Simulation summary

LAK on r2SCAN geometries run on reduced-density amorphous InGaZnO4 (ρ = 5.53 g cm⁻³), O atom (neighbours Ga at 1.93 Å (which has 4 O), Zn at 2.01 Å (4 O), Zn at 2.08 Å (4 O), In at 2.18 Å (5 O); 2.56 Å from the defect) at an O vacancy holding two H (charge 0; as two H on metals; the missing O was bonded to 3 In and 1 Ga; nearest metals Ga at 1.9 Å, In at 2.3 Å, In at 2.4 Å, In at 2.8 Å and In at 3.6 Å) (remark: such values missed their lab check; a learned potential made the glass; includes a lasting rearrangement of the glass; the sign means little, as η is near 1) finished: quadrupole coupling C_Q of ¹⁷O = -2.30 MHz, field-gradient asymmetry η = 0.91
r²SCAN run on amorphous In-Ga-O with In:Ga = 1:2, O atom (bonded to 3 Ga at 1.83 to 2.06 Å), melt-quench model no. 2, without defects (remark: such values missed their lab check; a learned potential made the glass) finished: quadrupole coupling C_Q of ¹⁷O = 5.12 MHz, field-gradient asymmetry η = 0.36
r²SCAN run on amorphous In-Zn oxide (In:Zn = 1:1), O atom (bonded to 3 In and 1 Zn at 2.05 to 2.20 Å), defect-free, quenched sample 2 (remark: such values missed their lab check; a learned potential made the glass) finished: quadrupole coupling C_Q of ¹⁷O = 1.27 MHz, field-gradient asymmetry η = 0.24
r2SCAN with semicore states run on amorphous 1:2:1 indium-gallium-zinc oxide, O atom (bonded to 3 Ga at 1.84 to 1.88 Å), melt-quench model no. 4, without defects (remark: such values missed their lab check; a learned potential made the glass) finished: quadrupole coupling C_Q of ¹⁷O = 5.79 MHz